DFT results

With rev-vdW-DF2, we obtain for InScBiI [P-6m2] a calculated band-gap energy of 0.00 eV.

Calculations on SrMgSe2 [R-3m] (-1.5% biaxial strain in the (0001) plane) with HSE06@PBE yield a calculated band-gap energy of 3.21 eV.

With HSE06@PBE, we obtain for ordered In₀.₅Al₁.₅O₃ [Cm, monoclinic] a calculated band-gap energy of 4.98 eV.

Experimentally, In2O3 (bixbyite) has a band gap of 2.9 eV (direct, dipole-forbidden). With HSE, we obtain for In₂O₃ [C2/m, monoclinic] a calculated band-gap energy of 2.50 eV.

With GGA-PBEsol, we obtain for Mg4Cu4S5Se3 [R3m] a calculated band-gap energy of 0.00 eV.

With GGA-PBEsol, we obtain for KBaZrNbO₆ [F4̄3m, cubic] (constrained to the KBaTiNbO₆ lattice) a calculated band-gap energy of 2.46 eV.

Calculations on LaScNb₂O₈ [I4̄, tetragonal] with GGA-PBE yield a calculated band-gap energy of 3.51 eV.

When Ba0.5Sr0.5TiO3 (alloy, Pm-3m) is measured, the optical gap is 3.2 eV (film, spin-coated at 8000 rpm on Si, annealed at 850 C, Tauc plot from reflectance). Calculations on ordered Ba₀.₅Sr₀.₅TiO₃ [Cm, monoclinic] (uniaxially strained by -0.5% along [010]) with rVV10 yield a calculated band-gap energy of 1.94 eV.

Calculations on Al₆PAs₅ [P3m1, trigonal] with GGA-PBE yield a calculated band-gap energy of 1.37 eV.

With HSE06@PBE, we obtain for Mg₅ZnO₆ [P2/m, monoclinic] a calculated band-gap energy of 5.59 eV.

With LDA, we obtain for δ-WN (uniaxially strained by +0.8% along [11̄00]) a calculated band-gap energy of 0.00 eV.

Calculations on MgZn2S2Se [P3m1] (at 2 GPa) with HSE06@PBE yield a calculated band-gap energy of 2.83 eV.

With GW (G0W0@PBE), we obtain for KMgP [P4/nmm, tetragonal] a calculated band-gap energy of 2.73 eV.

Calculations on ReSb₄ [P1̄, triclinic] with GGA-PBE yield a calculated band-gap energy of 0.00 eV.

Calculations on AlB₃Sb₄ [Pmm2, orthorhombic] (pressure: 1 GPa) with HSE06+D3(BJ) yield a calculated band-gap energy of 0.00 eV.

Calculations on Sc₄InYN₆ [Cm, monoclinic] with AM05 yield a calculated band-gap energy of 0.46 eV.

Calculations on ordered In₀.₆₂₅Al₀.₃₇₅N [P3m1, trigonal] ((0001)-plane biaxial strain: -0.8%) with GGA-PBE yield a calculated band-gap energy of 0.31 eV.

Calculations on InAlO₃ [R32, rhombohedral] ((101̄0)-plane biaxial strain: -3.6%) with r²SCAN yield a calculated band-gap energy of 3.08 eV.

With r²SCAN, we obtain for tetragonal PbTiO₃ [P4mm, tetragonal] a calculated band-gap energy of 2.03 eV.

With HSE, we obtain for ordered Sn₀.₂₅Ge₀.₇₅Se [Cm, monoclinic] (remark: doubtful: the gap is so narrow that the bands may be crossed or inverted) a calculated band-gap energy of 0.09 eV.

With HSE, we obtain for a two-dimensional (2D) nanosheet of Bi₂S₃ (both in-plane lattice constants changed by +1%) a calculated band-gap energy of 2.11 eV.

In the lab, unstrained AlN (zincblende, F-43m) shows a band gap of 5.34 eV. Calculations on AlN [F4̄3m, cubic] (+2% biaxial (111) strain at constant perpendicular cell length) with GW (G0W0@PBE) yield a calculated band-gap energy of 4.56 eV.

With HSE06@PBE, we obtain for a two-dimensional (2D) nanosheet of ordered Sn₀.₅Ge₀.₅Se₀.₅Te₀.₅ a calculated band-gap energy of 0.92 eV.

Measurements on HfO2 (phase not stated) find a band gap of 5.55 eV. With LDA, we obtain for cubic HfO₂ [Fm3̄m, cubic] a calculated band-gap energy of 3.73 eV.